Hf₂Si₂O₅N₂ in non-crystalline form, reaction Si-N + HF → Si-F + H-N of one molecule with one Si-N bond, one typical 1.7 Å Si–N bond, bonded neighbours: 2 O and 2 N for the target Si, 3 Si for the outgoing N, whose back-bonds lie at 122° and 123° to the bond by r2SCAN+rVV10 (remark: this method missed its lab check on reaction energies; a learned potential made the glass; the search is unsure in glasses with a metal; the attacked bond doesn't fully break) → reaction energy (from the free gas and the empty glass, negative if favourable) -0.31 eV
amorphous TiO₂ with 4.1 OH/nm², reaction O-H* + Ru(dmbd)(CO)3 → O-Ru(CO)3(dmbd·H)* (Ru(dmbd)(CO)3 = tricarbonyl(2,3-dimethylbutadiene)ruthenium), 1.46 nm² of surface per supercell by ωB97M-V//r2SCAN+rVV10 (remark: not checked against measurements; one patch of a glass that a learned potential made) → reaction energy (from the separated reactants to the adsorbed products) -0.80 eV
reaction Ru(Cp)* + O* → Ru* + cyclo[CH(O)CHCHCHCH]* on Ru(10-15) by rev-vdW-DF2 (remark: this method puts whole depositions too far uphill) → reaction energy (each species adsorbed separately) 1.76 eV
amorphous SiO₂ with 4.1 OH/nm², reaction OH* + AcOH → OAc* + H2O (AcOH = acetic acid), 1.45 nm² of surface per supercell by r2SCAN+rVV10 (remark: not checked against measurements; one patch of a glass that a learned potential made; the slab has a lower form) → reaction energy (from the separated reactants to the adsorbed products) -0.53 eV, reaction energy (from the separated reactants to the separated products) 0.02 eV, reaction energy (from the separated reactants to the separated products, with the surface annealed) -0.14 eV, desorption energy of the gaseous product 0.55 eV